Calculations on a bilayer of WSiGeN4 (N-Ge-N-W-N-Si-N from the bottom) on WSi2N4 with its upper layer shifted 5/12 of the cell's long diagonal from AbBcBbA AcCbCcA stacking (sites lettered from the bottom, anions in capitals, strained to a common lattice, AbBcBbA BaAcAaB is at 1/3) with r2SCAN+rVV10 (remark: not checked against measurements) yield an energy relative to AbBcBbA BaAcAaB stacking of 14.62 meV per unit cell, a vertical distance between the nearest atomic planes of adjacent layers of 2.916 Å and a dipole potential step (upper vacuum relative to lower vacuum) of 592.2 mV.